Computed values

With r2SCAN+rVV10, we obtain for rhombohedral Cd2 Cs1 La1 S2 Te2 in R3̄m, rhombohedral a volume per atom of 34 Å^3/atom. Calculations on cubic Li1 Mn3 Te4 in Pm3̄m, cubic with r2SCAN yield a max. atomic moment of 4.46 μ_B, a saturation magnetisation μ_0M_s of 0.84 T, a magnitude of the spin polarisation of the Fermi-level density of states of 100 % and an energy change from FM to the most stable non-FM ordering of 12 meV per magnetic atom. With r2SCAN+rVV10, we obtain for the (012) facet of triclinic Ag2 F7 N1 O1 in P1, triclinic an E_surf of 0.2 J/m^2. With r2SCAN, we obtain for orthorhombic O2 Pb1 in Pnma, orthorhombic an inverse absorption coefficient α⁻¹ at 30.4 nm from time-dependent density functional theory of 12.9 nm, an inverse absorption coefficient α⁻¹ at 58.4 nm from time-dependent density functional theory of 10.0 nm, a 30.4 nm reflectivity calculated with time-dependent DFT of 0.88 % and a 58.4 nm reflectivity calculated with time-dependent DFT of 7.3 %. With r2SCAN, we obtain for hexagonal Al1 N2 Si1 Ti4 in P6̄m2, hexagonal a shear modulus of 126 GPa and a tensile modulus of 307 GPa. With PBEsol, we obtain for the (32̄1̄2) facet of rhombohedral N7 Nb6 in R3̄, rhombohedral an E_surf of 1.4 J/m^2. Calculations on ZnSc2O4 in Fd-3m with r2SCAN yield a calculated direct band gap of 3.66 eV. With G₀W₀@r2SCAN, we obtain for monoclinic Bi1 Na2 Nb1 O6 in P2₁/c, monoclinic (start: r²SCAN, carriers: electrons) a G0W0 electron effective mass along the lightest direction of 0.37 m₀, an electron effective mass m* from one-shot GW along the axis of largest mass of 0.42 m₀, an assured electron density-of-states effective mass (G0W0) of 0.39 m₀, a Nv*K* (electrons, G_0W_0) of 1.7 and an assured electron Fermi-surface complexity factor Nv*K* at the G₀W₀ level of 1. With r2SCAN, we obtain for tetragonal Ge3 Sb2 Zn1 in P4̄2₁m, tetragonal a mass per unit volume of 5.31 g/cc, an energy above the lowest-energy combination of other phases of 120 meV per atom, a cohesive energy Ec of 2.96 eV per atom and a total density of states (TDOS) at EF of 0.20 per eV per atom. With HSE06, we obtain for rhombohedral Cd1 O6 Sn2 Sr1 in R3, rhombohedral a calculated direct band gap of 3.43 eV, a calculated E_gap with SO coupling of 3.32 eV, a mass per unit volume of 6.43 g/cc and an energy above the lowest-energy combination of other phases of 26 meV per atom. Calculations on cubic O2 W1 in Fm3̄m, cubic (temperature: 300, mass of: O, mass: 4.0) with Boltzmann equation in r2SCAN+U, with O's mass set to 4 (remark: without scattering by spins) yield a Tr(κph)/3 at T = 300 K from the phonon Boltzmann equation at the r2SCAN+U level, with one atomic species assigned a different mass of 102.53 W m-1 K-1, a lattice thermal conductivity along the most conductive direction at 300 K from the Boltzmann transport equation (r2SCAN+U, atomic mass of one element changed) of 102.53 W m-1 K-1, a r2SCAN+U BTE phonon thermal conductivity κph in the direction of poorest heat conduction at 300 K, with one element's atomic mass changed of 102.53 W m-1 K-1, a κL,max/κL,min at 300 K with the mass of one element modified (r²SCAN+U, BTE) of 1.00, a directionally averaged lattice thermal conductivity of the isotopically pure crystal at 300 K from the Boltzmann transport equation using r²SCAN+U, with an altered atomic mass for one element of 114.20 W m-1 K-1 and an a-axis lattice thermal conductivity at 300 K (BTE, r2SCAN+U, atomic mass of one element modified) of 102.53 W m-1 K-1. With r2SCAN+rVV10, we obtain for TlIn2I3 in P-3m1 a net magnetization of 0.0 μB/atom.